Calculated properties

| Compound | Space group | System | Functional | Remark | Result |
|---|---|---|---|---|---|
| Li3MgO | R-3m | - | HSE06 | - | mean density of states in a window of roughly ±0.4 eV centred on E_F 0.367 states/eV per atom |
| TaNb14Sn | P4/mmm, No. 123 | neutral missing Nb atom (v_Nb) (site 1 of 5), 32-atom host supercell | r2SCAN | - | mean density of states in a window of roughly ±0.4 eV centred on E_F 1.096 states/eV per atom |
| A15 Ta3Sn | - | - | SG4 | - | mean density of states in a window of roughly ±0.4 eV centred on E_F 1.010 states/eV per atom |
| MoZn3 | Pm-3m, No. 221 | neutral Mo on the Zn site (Mo_Zn), 32-atom host supercell | LDA | - | mean density of states in a window of roughly ±0.4 eV centred on E_F 0.385 states/eV per atom |
| CaPd4Bi2 | P42/mnm | - | HSE06 | - | mean density of states in a window of roughly ±0.4 eV centred on E_F 0.397 states/eV per atom |
| ZrGe | Pnma | Hf substituting for Zr, 1 in 16 | PBEsol | doubtful: the average over energy may be far from the value at the Fermi level itself, and can even change the other way | mean density of states in a window of roughly ±0.4 eV centred on E_F 0.305 states/eV per atom |
| Heusler MnCo2Si | Fm-3m, No. 225 | In atom occupying a Co lattice site (In_Co), dopant: In, 12.5% | PBEsol | - | mean density of states in a window of roughly ±0.4 eV centred on E_F 0.471 states/eV per atom; spin polarization ratio near the Fermi energy 4.23 %; total spin magnetic moment of the cell 20.03 μB; largest local magnetic moment (spin contribution) 3.033 μB |
| VWCr2 | P4/mmm, No. 123 | Hf atom occupying a W lattice site (Hf_W), 1-in-8 replacement | TASK | doubtful: the average over energy may be far from the value at the Fermi level itself, and can even change the other way | mean density of states in a window of roughly ±0.4 eV centred on E_F 0.647 states/eV per atom |
| MnZnFe4O8 | F-43m, No. 216 | neutral F interstitial defect (F_i), 28-atom host supercell | PBEsol | - | mean density of states in a window of roughly ±0.4 eV centred on E_F 0.664 states/eV per atom; spin polarization ratio near the Fermi energy -80.67 %; total spin magnetic moment of the cell 17 μB; largest local magnetic moment (spin contribution) 3.643 μB |
| Y2ZrZn3 | P-3m1, No. 164 | - | HSE06 | - | mean density of states in a window of roughly ±0.4 eV centred on E_F 0.687 states/eV per atom |
| SrIrIn6 | Pmma | neutral Ir vacancy, 32-atom cell | r2SCAN | - | mean density of states in a window of roughly ±0.4 eV centred on E_F 0.353 states/eV per atom |
| LaTa2Ru3 | P4/mmm | neutral Ru-on-Ta antisite, 24-atom cell | r²SCAN+SOC | - | mean density of states in a window of roughly ±0.4 eV centred on E_F 0.680 states/eV per atom |
| Ir2NiCu2Al3 | Cmm2 | - | PBEsol | - | mean density of states in a window of roughly ±0.4 eV centred on E_F 0.529 states/eV per atom |
| mitrofanovite Pt3Te4 | R-3m | Li substituting for Pt (next to 3 Pt and 3 Te), 1 in 12 | r2SCAN | - | mean density of states in a window of roughly ±0.4 eV centred on E_F 0.352 states/eV per atom |
| Ru5Rh3Co4 | P3m1, No. 156 | Pt atom occupying a Rh lattice site (Pt_Rh) (site 3 of 3), dopant: Pt, 11.1% | PBEsol | - | mean density of states in a window of roughly ±0.4 eV centred on E_F 1.078 states/eV per atom; spin polarization ratio near the Fermi energy -9.78 %; total spin magnetic moment of the cell 17.8 μB; largest local magnetic moment (spin contribution) 1.747 μB |
| HfZr2O | Pnna, No. 52 | neutral missing Hf atom (v_Hf), 32-atom host supercell | r²SCAN+D3(BJ) | - | mean density of states in a window of roughly ±0.4 eV centred on E_F 0.557 states/eV per atom |
| SrMg2ScAu4 | R-3m, No. 166 | neutral Sc on the Au site (Sc_Au) (4-fold site), 32-atom host supercell | PBEsol | - | mean density of states in a window of roughly ±0.4 eV centred on E_F 0.581 states/eV per atom |
| YAu4Sn | P4/mmm, No. 123 | neutral missing Sn atom (v_Sn), 24-atom host supercell | PBEsol | - | mean density of states in a window of roughly ±0.4 eV centred on E_F 0.385 states/eV per atom |
| Nb2In | I4/mmm | neutral In-on-Nb antisite, 27-atom cell | r2SCAN | - | mean density of states in a window of roughly ±0.4 eV centred on E_F 0.722 states/eV per atom |
| TiPdZnAl | F-43m | - | r²SCAN+SOC | - | mean density of states in a window of roughly ±0.4 eV centred on E_F 0.552 states/eV per atom |
| CoAl5 | I4/mcm, No. 140 | neutral native Co interstitial (Co_i), 24-atom host supercell | r2SCAN | - | mean density of states in a window of roughly ±0.4 eV centred on E_F 0.328 states/eV per atom |
| Y5Sb3 | P6_3/mcm, No. 193 | - | HSE03 | - | mean density of states in a window of roughly ±0.4 eV centred on E_F 0.669 states/eV per atom |
| YSc2Al | P4mm, No. 99 | Sn atom occupying an Al lattice site (Sn_Al), 1-in-8 replacement | r2SCAN | - | mean density of states in a window of roughly ±0.4 eV centred on E_F 1.123 states/eV per atom |
| Sr3Ag9In2 | C2/m, No. 12 | Al atom occupying an In lattice site (Al_In), 1-in-4 replacement | r2SCAN | - | mean density of states in a window of roughly ±0.4 eV centred on E_F 0.404 states/eV per atom |
| Zr3Ta5C8 | C2/m, No. 12 | neutral missing C atom (v_C) (site 3 of 4), 48-atom host supercell | HISS | - | mean density of states in a window of roughly ±0.4 eV centred on E_F 0.193 states/eV per atom |
| TaV2Ga | P4/mmm, No. 123 | - | PBEsol | - | mean density of states in a window of roughly ±0.4 eV centred on E_F 0.828 states/eV per atom; arithmetic mean of the Voigt and Reuss shear moduli 88.09 GPa; Hill Young's modulus E_H 228.2 GPa; elastic tensor component C11 292.3 GPa; elastic tensor component C12 151.9 GPa; elastic tensor component C13 120.0 GPa |
| Ti3Zn3N | Fd-3m | - | WC | - | mean density of states in a window of roughly ±0.4 eV centred on E_F 0.722 states/eV per atom |
| Sr5Au4Ge | P4/mmm, No. 123 | Ba atom occupying a Sr lattice site (Ba_Sr) (site 3 of 3), 1-in-20 replacement | HSE06 | - | mean density of states in a window of roughly ±0.4 eV centred on E_F 0.500 states/eV per atom |
| ordered Ta0.6Nb0.4N | P-6m2, No. 187 | - | HSE06 | - | mean density of states in a window of roughly ±0.4 eV centred on E_F 0.033 states/eV per atom |
| Pd3NiGa4 | R3, No. 146 | - | LDA | - | mean density of states in a window of roughly ±0.4 eV centred on E_F 0.322 states/eV per atom |
| Ba2TaRuO6 | Cmmm, No. 65 | - | PBEsol | doubtful: it relaxed to a cell whose proportions differ from the given one's by over 8% | mean density of states in a window of roughly ±0.4 eV centred on E_F 0.274 states/eV per atom; largest local magnetic moment (spin contribution) 0.000 μB |
| Y8ZnAl2 | P-1, No. 2 | Lu atom occupying an Y lattice site (Lu_Y) (next to 2 Al, 10 Y and 1 Zn), 1-in-24 replacement | HSE12 | - | mean density of states in a window of roughly ±0.4 eV centred on E_F 0.671 states/eV per atom |